Simulation summary

La2Fe2Al2C (#12) | MACE-MPA-0 (machine-learned potential) (remark: doubtful: it relaxed to a cell whose proportions differ from the given one's by over 8%) | Hill shear modulus: 25.80 GPa | Hill Young's modulus EH: 68.86 GPa | ν (Hill average): 0.334 | longitudinal wave speed cL in a polycrystal: 4.215 km s⁻¹ | polycrystalline transverse sound velocity: 2.102 km s⁻¹ | elastic-constant Debye temperature TD: 265.5 K
Ni3PtCu12 (#229) | PET-OMat-S (machine-learned potential) | Hill shear modulus: 56.43 GPa | Hill Young's modulus EH: 151.8 GPa | largest normal-mode wavenumber at the simulation cell's Brillouin-zone center: 250.6 cm^-1 | formation energy referenced to the Pm-3m phases of PtCu3 and NiCu3: 5.799 meV atom⁻¹ | ν (Hill average): 0.345 | longitudinal wave speed cL in a polycrystal: 4.903 km s⁻¹
YPt2Cu (#139) | MACE-MPA-0 (machine-learned potential) | Hill shear modulus: 51.34 GPa | Hill Young's modulus EH: 137.5 GPa | elastic stiffness constant C11: 186.2 GPa | elastic stiffness constant C12: 125.2 GPa | elastic stiffness constant C13: 113.2 GPa | elastic stiffness constant C33: 211.1 GPa
Ti3Cu2 (#139) | PET-MAD-S 1.6 (machine-learned potential) | Hill shear modulus: 49.82 GPa | Hill Young's modulus EH: 131.0 GPa | elastic stiffness constant C11: 145.5 GPa | elastic stiffness constant C12: 110.0 GPa | elastic stiffness constant C13: 96.95 GPa | elastic stiffness constant C33: 160.7 GPa
CaLaPdCu (Pm) | PET-OMat-S (machine-learned potential) | Hill shear modulus: 18.19 GPa | Hill Young's modulus EH: 48.48 GPa | ν (Hill average): 0.333 | longitudinal wave speed cL in a polycrystal: 3.520 km s⁻¹ | polycrystalline transverse sound velocity: 1.763 km s⁻¹ | elastic-constant Debye temperature TD: 202.0 K
Sc5Sb2As2S (Imm2) | MACE-MPA-0 (machine-learned potential) | Hill shear modulus: 46.73 GPa | Hill Young's modulus EH: 115.3 GPa | largest normal-mode wavenumber at the simulation cell's Brillouin-zone center: 258.6 cm^-1 | formation energy referenced to the Immm phases of Sc5As4S and Sc5Sb4S: 34.94 meV atom⁻¹ | ν (Hill average): 0.233 | longitudinal wave speed cL in a polycrystal: 5.248 km s⁻¹
AgTeF6 (#225) | PET-MAD-S 1.6 (machine-learned potential) | Hill shear modulus: 6.38 GPa | Hill Young's modulus EH: 18.19 GPa | elastic stiffness constant C11: 71.93 GPa | elastic stiffness constant C12: 25.89 GPa | elastic stiffness constant C44: 1.62 GPa | ν (Hill average): 0.426
Ag2PdCoF6 (#2) | DFT (PBEsol) | Hill shear modulus: 18.94 GPa | Hill Young's modulus EH: 51.93 GPa | largest single-site spin moment (m_max): 2.635 Bohr magnetons | ν (Hill average): 0.371 | longitudinal wave speed cL in a polycrystal: 3.801 km s⁻¹ | polycrystalline transverse sound velocity: 1.722 km s⁻¹
Al3InN4 (#221) | DFT (PBEsol) | Hill shear modulus: 168.1 GPa | Hill Young's modulus EH: 407.0 GPa | formation energy referenced to the Fm-3m phases of InN and AlN: 255.5 meV atom⁻¹ | ν (Hill average): 0.211 | longitudinal wave speed cL in a polycrystal: 9.184 km s⁻¹ | polycrystalline transverse sound velocity: 5.559 km s⁻¹
Cs4TeHI (#107) | PET-OMat-S (machine-learned potential) | Hill shear modulus: 4.80 GPa | Hill Young's modulus EH: 12.26 GPa | elastic stiffness constant C11: 15.89 GPa | elastic stiffness constant C12: 3.56 GPa | elastic stiffness constant C13: 6.86 GPa | elastic stiffness constant C33: 17.32 GPa
Ta2CoSi2 (#12) | SevenNet-0 (machine-learned potential) | Hill shear modulus: 46.78 GPa | Hill Young's modulus EH: 130.7 GPa | ν (Hill average): 0.398 | longitudinal wave speed cL in a polycrystal: 4.941 km s⁻¹ | polycrystalline transverse sound velocity: 2.038 km s⁻¹ | elastic-constant Debye temperature TD: 284.4 K
Sc2Ni3Si (P63/mmc) | PET-OMat-S (machine-learned potential) | Hill shear modulus: 78.45 GPa | Hill Young's modulus EH: 198.4 GPa | elastic stiffness constant C11: 265.9 GPa | elastic stiffness constant C12: 70.06 GPa | elastic stiffness constant C13: 78.12 GPa | elastic stiffness constant C33: 278.9 GPa
Rb2SiH5F (#107) | PET-MAD-S 1.6+D3(BJ) (machine-learned potential) | Hill shear modulus: 10.18 GPa | Hill Young's modulus EH: 26.08 GPa | elastic stiffness constant C11: 40.32 GPa | elastic stiffness constant C12: 12.02 GPa | elastic stiffness constant C13: 11.86 GPa | elastic stiffness constant C33: 28.46 GPa
Cd8Te3Se4S (#156) | Stillinger-Weber (force field) | Hill shear modulus: 26.32 GPa | Hill Young's modulus EH: 66.99 GPa | elastic stiffness constant C11: 84.24 GPa | elastic stiffness constant C12: 32.60 GPa | elastic stiffness constant C13: 29.21 GPa | elastic stiffness constant C33: 91.51 GPa
VW2Si6 (#71) | PET-OMat-S (machine-learned potential) | Hill shear modulus: 151.0 GPa | Hill Young's modulus EH: 361.5 GPa | ν (Hill average): 0.197 | longitudinal wave speed cL in a polycrystal: 7.043 km s⁻¹ | polycrystalline transverse sound velocity: 4.327 km s⁻¹ | elastic-constant Debye temperature TD: 598.1 K
Mn2Fe3Al4 (#164) | PET-OMat-S (machine-learned potential) | Hill shear modulus: 38.37 GPa | Hill Young's modulus EH: 103.4 GPa | elastic stiffness constant C11: 233.5 GPa | elastic stiffness constant C12: 82.20 GPa | elastic stiffness constant C13: 35.34 GPa | elastic stiffness constant C33: 245.4 GPa
Lu3Sc3In2O (Fmm2) | MACE-MPA-0 (machine-learned potential) | Hill shear modulus: 42.16 GPa | Hill Young's modulus EH: 103.8 GPa | largest normal-mode wavenumber at the simulation cell's Brillouin-zone center: 309.0 cm^-1 | formation energy referenced to the Fm-3m phases of Sc6In2O and Lu6In2O: 22.86 meV atom⁻¹ | ν (Hill average): 0.231 | longitudinal wave speed cL in a polycrystal: 3.984 km s⁻¹
Zr3PdHg4 (#139) | MACE-MPA-0 (machine-learned potential) | Hill shear modulus: 26.57 GPa | Hill Young's modulus EH: 72.45 GPa | largest normal-mode wavenumber at the simulation cell's Brillouin-zone center: 162.8 cm^-1 | ν (Hill average): 0.363 | longitudinal wave speed cL in a polycrystal: 3.242 km s⁻¹ | polycrystalline transverse sound velocity: 1.502 km s⁻¹
AgSn2As3 (#9) | DFT (PBEsol) | Hill shear modulus: 19.64 GPa | Hill Young's modulus EH: 52.81 GPa | ν (Hill average): 0.344 | longitudinal wave speed cL in a polycrystal: 3.787 km s⁻¹ | polycrystalline transverse sound velocity: 1.844 km s⁻¹ | elastic-constant Debye temperature TD: 204.8 K
Ta5Pd (#2) | SevenNet-0 (machine-learned potential) | Hill shear modulus: 21.66 GPa | Hill Young's modulus EH: 62.72 GPa | ν (Hill average): 0.448 | longitudinal wave speed cL in a polycrystal: 3.823 km s⁻¹ | polycrystalline transverse sound velocity: 1.177 km s⁻¹ | elastic-constant Debye temperature TD: 152.6 K
CoAl3 (#164) | SevenNet-l3i5 (machine-learned potential) | Hill shear modulus: 26.95 GPa | Hill Young's modulus EH: 74.68 GPa | elastic stiffness constant C11: 148.3 GPa | elastic stiffness constant C12: 90.15 GPa | elastic stiffness constant C13: 83.96 GPa | elastic stiffness constant C33: 167.6 GPa
Rb2TlAs (#38) | DFT (PBEsol) | Hill shear modulus: 6.90 GPa | Hill Young's modulus EH: 18.02 GPa | ν (Hill average): 0.305 | longitudinal wave speed cL in a polycrystal: 2.262 km s⁻¹ | polycrystalline transverse sound velocity: 1.197 km s⁻¹ | elastic-constant Debye temperature TD: 117.7 K
RbNaPb2As2 (#156) | DFT (PBEsol) | Hill shear modulus: 12.92 GPa | Hill Young's modulus EH: 32.76 GPa | elastic stiffness constant C11: 48.69 GPa | elastic stiffness constant C12: 15.85 GPa | elastic stiffness constant C13: 16.45 GPa
MgCdI4 (#10) | SevenNet-0+D3(BJ) (machine-learned potential) | Hill shear modulus: 7.58 GPa | Hill Young's modulus EH: 19.78 GPa | ν (Hill average): 0.305